First-principles data

Crystal  Method  d(Mg-C) to the leaving ligand in the reactant [Å]  Total Mayer-Wiberg bond order to the leaving ligand  Bader fragment charge of the leaving ligand before dissociation [e]  Electronic dissociation energy to unrelaxed fragments [kJ/mol]
gas-phase reaction Mg(C5Me5)2 → Mg(C5Me5) + C5Me5  PBE0-D3(BJ)  2.298  0.28  -0.85  337